We ran HSE06 on a Gd2BiO2(100) slab (space group No. 139) (t_film = 5.8 Å) (remark: doubtful: it includes the strain energy of another functional's geometry) and found that its surface energy is 0.96 J/m².
When a CaRuIrSi2(100) slab (space group No. 119) (t_film = 6.2 Å) is calculated with rev-vdW-DF2 (remark: doubtful: it includes the strain energy of another functional's geometry), the surface energy is 2.12 J/m².
We ran SevenNet-0 (machine-learned potential) on a LaTlSSe(11-20) slab (space group No. 160) (t_film = 6.4 Å) and found that its surface energy is 0.57 J/m².
We ran r2SCAN on a Hf3Zn2In(101) slab (space group No. 123) (t_film = 11.7 Å) and found that its surface energy is 1.85 J/m².
We ran PBEsol on a Fe4Co4Ni5(100) slab (space group No. 87) (t_film = 8.9 Å) and found that its surface energy is 2.97 J/m².
When the (11-20) surface of TiVMo2N4 (space group P3m1) (7.0 Å film) is calculated with PBEsol, the surface energy is 2.75 J/m².
When a LaYBi(100) slab (space group No. 129) (t_film = 6.9 Å) is calculated with HISS (remark: doubtful: it includes the strain energy of another functional's geometry), the surface energy is 0.96 J/m².
We ran optB88-vdW on a Mn2Co3Al(010) slab (space group No. 65) (t_film = 11.9 Å) (remark: doubtful: it includes the strain energy of another functional's geometry) and found that its surface energy is 2.97 J/m².
When a NbW(111) slab (space group No. 227) (t_film = 11.1 Å) is calculated with r2SCAN, the surface energy is 3.10 J/m².
We ran PET-MAD-S 1.6+D3(BJ) (machine-learned potential) on a Cu2HgGeS2Se2(110) slab (space group No. 42) (t_film = 8.4 Å) and found that its surface energy is 0.78 J/m².
When the (010) surface of HfCo6Zn5 (space group Cmmm) (6.1 Å film) is calculated with HSE06 (remark: doubtful: it includes the strain energy of another functional's geometry), the surface energy is 0.36 J/m².
We ran HSEsol on a Pd8Ga2Ge(010) slab (space group No. 71) (t_film = 10.5 Å) (remark: doubtful: it includes the strain energy of another functional's geometry) and found that its surface energy is 1.50 J/m².